First-principles data

the gas-phase reaction ZrCl2(NMe2)2 → ZrCl(NMe2)2 + Cl by a collision-limit estimate on CCSD(T)//PBE0-D3(BJ) (remark: not checked against measurements) → common logarithm of an upper bound on the high-pressure-limit rate constant in s⁻¹ at 200 °C -38.6, common logarithm of an upper bound on the high-pressure-limit rate constant in s⁻¹ at 300 °C -29.0, common logarithm of an upper bound on the high-pressure-limit rate constant in s⁻¹ at 400 °C -22.2
In DB (neighbors: 2 As, 1 O) near the HfO₂/InAs(001) interface (In-terminated InAs), 0.3 Å into the InAs from interface 1, the upper cation-terminated (001) face of InAs against HfO2, total charge 0, reaction: In• + HF → In-F + H by RPBE + transition-state theory with a kT/h prefactor (remark: one path at one site in one model; the released atom ends up bonded, not free; not checked against measurements) → common logarithm of the forward rate coefficient in s⁻¹, with zero-point correction, at 125 °C 8.9, common logarithm of the forward rate coefficient in s⁻¹, with zero-point correction, at 400 °C 10.8, log10 of the backward rate constant in s⁻¹, including ZPE correction, at 125 °C 4.4, log10 of the backward rate constant in s⁻¹, including ZPE correction, at 400 °C 8.1
gaseous SnI, name: tin monoiodide by ωB97X-D3(BJ) → stockholder (Hirshfeld) charge on Sn 0.19 e, stockholder (Hirshfeld) charge on I -0.19 e, Hirshfeld spin density on Sn 0.90, Hirshfeld spin density on I 0.10
a-InGaZnO₄, Ga atom (bonded to 4 O; to 5 O without the defect; 2.86 Å from the defect) at an O vacancy holding two H (charge 0; as two H on metals; the missing O was bonded to 1 Ga and 3 Zn; nearest metals Zn at 1.7 Å, Zn at 1.9 Å, Zn at 2.5 Å, Ga at 3.1 Å and In at 3.4 Å) by LAK on r2SCAN geometries (remark: such values missed their lab check; a learned potential made the glass) → ⁷¹Ga C_Q -24.3 MHz
wurtzite CoO(0001) with 5.7 bridging OH per nm² (a model of cobalt's native oxide), reaction MoF6 → MoF5* + F*, 1.40 nm² cell, gas at 10 Pa by transition-state theory on optB88-vdW//r2SCAN+rVV10 (remark: r2SCAN+rVV10 missed its lab check on sticking probabilities; a higher saddle may lie on the way; a lower path may exist; a structure isn't fully relaxed; includes a rearrangement of the surface; other bonds change too; the saddle may be that of another motion; this method nearly closes the oxide's gap) → log10(net TOF / s⁻¹) at 150 °C, without competing reactions 1.5, log10(net TOF / s⁻¹) at 250 °C, without competing reactions 1.5, log10(net TOF / s⁻¹) at 350 °C, without competing reactions 1.5, log10(net TOF / s⁻¹) at 450 °C, without competing reactions 1.5
hydrogenation of the surface acac ligand to Hacac* by HCOOH*, leaving HCOO*, on Ir(211), Hacac: acetylacetone (enol), acac: acetylacetonate by harmonic transition-state theory on rev-vdW-DF2 (remark: this method missed its lab check on barriers; the saddle is mainly another motion than the bond's breaking) → log10 of the forward rate coefficient in s⁻¹ per surface site at 200 °C, for unit coverages of the reactants 8.0, log10 of the forward rate coefficient in s⁻¹ per surface site at 300 °C, for unit coverages of the reactants 8.7, log10 of the forward rate coefficient in s⁻¹ per surface site at 400 °C, for unit coverages of the reactants 9.2, log10 of the reverse rate constant in s⁻¹ at 300 °C, per site at unit coverages 4.7
dissociation of adsorbed cyclo[CH₂CH₂CH₂CH₂CH₂] into cyclo[CH₂CH₂CH₂CH₂CH]* and H* on Hf/N-terminated HfN(100) by RPBE//rev-vdW-DF2 (remark: not checked against measurements; the program warned about an electronic state) → energy of reaction with all species adsorbed separately -0.16 eV
H-covered Si(001)-2×1, band of the rock of SiH2 bonded to two Si (the lower in wavenumber of 2 such; one mode per cell) at the reacting site before the step H* + H* → H2(g) (with one atom from each of two neighbouring top atoms that aren't dimerised (SiH-H and SiH-H); each site atom also has an outer H), 2.4 nm² cell by PBEsol (remark: less sure, as it couples to atoms that were held) → ν̃_harm 356 cm-1
surface reaction Si₂H₆(ads) + F(ads) → SiH₃SiH₂(ads) + HF(ads) on W(110) by optB88-vdW//rev-vdW-DF2 (remark: not checked against measurements; an adsorbate has partly split) → energy of reaction with all species adsorbed separately 1.36 eV
one additional Cl atom incorporated in an amorphous Ti₃₅Si₂₂N₄₃ matrix, in one cell, at the most stable site, with nearby atoms Si 2.29, Ti 2.65, Ti 2.82, Ti 2.87, Ti 3.01, Ti 3.35 Å away, without zero-point energy by r2SCAN (remark: not checked against measurements; a most stable site has a host atom moved to another place, and a lower one may have been missed; a learned potential made the glass) → E_sol (most stable site, per atom, vs. Cl₂ gas) -0.75 eV
gas-phase dissociative electron attachment e⁻ + Te(tBu)F → Te(tBu)⁻ + F by ωB97M-V//ωB97X-D3(BJ) (remark: not checked against measurements) → 0 K thermochemical threshold energy 1.84 eV
SiF₃(OSiH₃) + H₂SO₄ = SiF₃(OS(O)₂(OH)) + SiH₃(OH) (aqueous, forward reaction), undissociated species, c = 1 mol/L, pure H2O as implicit solvent only by ωB97M-V/SMD//B3LYP-D4 (remark: checked against only a few measurements) → ΔG_rxn at 25 °C 51.1 kJ mol⁻¹, reaction electronic energy 49.7 kJ mol⁻¹
otherwise H-covered 4H-SiC(000-1), reaction SiH3Cl(g) → SiH3* + Cl* (dissociative adsorption) at two neighbouring top atoms (bare C and bare C), 0.98 nm² cell by HSE06-D3(BJ)//r2SCAN+rVV10 (remark: not checked against measurements) → adsorption energy before reaction, E(adsorbed) − E(separated) -0.46 eV, ΔE_rxn from the separated reactants to the product -3.18 eV
thermal ALD of PtSi on Si-terminated PtSi(011) (axes b < a < c) from Pt(CH3)3Cp, then SiH2Cl2, doses: 10 Pa for 2 s then 100 Pa for 10 s, with 5 s purges by a mean-field microkinetic model on RPBE//rev-vdW-DF2 (worse than guessing on published processes) (remark: this model missed its lab check; the model has no sink for the precursor's carbon, so any that stays limits growth; some by-products' volatility is assumed; no growth of PtSi; that may be false, as this functional puts deposition too far uphill) → net per-cycle Pt growth at 100 °C 0.00 atoms/nm², net per-cycle Si growth at 100 °C 0.00 atoms/nm², net per-cycle Pt growth at 200 °C 0.00 atoms/nm², net per-cycle Si growth at 200 °C 0.00 atoms/nm², net per-cycle Pt growth at 300 °C 0.00 atoms/nm², net per-cycle Si growth at 300 °C 0.00 atoms/nm²
a-SiCN:H with 39 at.% H (modeled as Si₃₆N₂₂C₂₈H₅₄), one CO molecule, solute at rest in its lowest-energy site in one amorphous cell, centred 2.4 Å from the nearest atom of the solute-free host, minimum solute–host separation r(C–H) = 2.45 Å by r2SCAN+rVV10 (remark: the glass is a bond-switching model; for the intact gas, which may also react with the glass) → net Bader charge on the molecule -0.04 e, separation of the bonded atoms in the molecule 1.138 Å, greatest distance moved by any atom of the glass 0.35 Å, distortion energy of the glass matrix 0.03 eV
amorphous In-Ga-Zn-O (In:Ga:Zn = 4:1:1), O atom (bonded to 2 In, 1 Ga and 1 Zn at 1.88 to 2.33 Å), defect-free, melt-quenched sample 1 by r2SCAN with semicore states (remark: such values missed their lab check; a learned potential made the glass) → ¹⁷O quadrupolar coupling constant C_Q 3.87 MHz
dissociative attachment of a free electron to MoBr(CO)₂ (gas phase, products Mo(CO)₂⁻ and Br) by CCSD(T)//ωB97X-D3(BJ) (remark: not checked against measurements; a ground state's spin is unsure) → 0 K thermochemical threshold energy 2.26 eV
clean Co(0001) surface, surface Co atom (bonded to 9 Co, and to Mo of the adsorbate; 0.1 Å below the adsorbate-free surface's top heavy atom) beside intact adsorbed MoO2Cl2, surface coverage 1.19 nm⁻² by r2SCAN+rVV10 (remark: partly dissociated, with a bond stretched by over 18%; at best metastable, as a reacted form is lower) → shortest Co–Co bond length 2.34 Å, Co-Co bond length (max) 2.59 Å, surface–adsorbate Co–Mo bond length 2.36 Å
aluminum(III) oxide (Al₂O₃) [No. 167], corundum structure, equibiaxial tensile strain in the (101̄0) plane, out-of-plane stress relaxed by r2SCAN (remark: past the first instability in r2SCAN) → out-of-plane strain at 12% biaxial strain -3.8 %
bare Cu(111), reaction Ru(tmm)(CO)3 → Ru(tmm)(CO)2* + CO* (Ru(tmm)(CO)3 = tricarbonyl(trimethylenemethane)ruthenium) at a full inhibitor layer of CF3COOH (bound by CF3COOH → C2O2F3* + ½ H2; 6.1 per nm²), 1.48 nm² cell by r2SCAN+rVV10 (remark: not checked against measurements; a surface atom is drawn up, over an unknown barrier) → final-state energy with products adsorbed, relative to reactants at infinite separation 1.82 eV
the reaction Al(CH3CH(CH2)CH3)(EtCp)* → Al(CH3CH(CH2)CH3)* + (EtCp)* on Al/Ir-terminated IrAl(110) by optB88-vdW//rev-vdW-DF2 (remark: the same calculation in rev-vdW-DF2 missed its lab check) → activation energy from the adsorbed reactant 0.20 eV
gas-phase ion-pair formation e⁻ + SnMe3(O2CH) → SnMe3⁺ + O2CH⁻ + e⁻ by r2SCAN-D4//ωB97X-D3(BJ) (remark: not checked against measurements) → 0 K thermochemical threshold energy 7.13 eV
F occupying the oxygen site in amorphous 1:4:1 In-Ga-Zn oxide, O site originally coordinated by three Ga at 1.88, 1.89 and 2.00 Å, Fermi level at the CBM, relative to ½F₂ and ½O₂ by HSE06 (remark: a learned potential made the glass; not checked against measurements; one site in one model; may include the glass's own relaxation; includes a lasting rearrangement of the glass) → E^f (q = +1) -0.35 eV
Mg-substituted polar orthorhombic HfO₂ with Mg on 3.12% of cation sites and 1.56% of the O sites vacant to compensate it, no applied stress, random alloy modelled by one Hf₃₁MgO₆₃ SQS, single-domain, axis convention: 1 the longest axis, 3 parallel to P on the fluorite-referenced branch by r2SCAN (remark: not checked against measurements) → elastic tensor component C11 369 GPa, elastic tensor component C22 401 GPa, elastic tensor component C33 404 GPa, elastic tensor component C23 130 GPa, elastic tensor component C13 107 GPa, elastic tensor component C12 139 GPa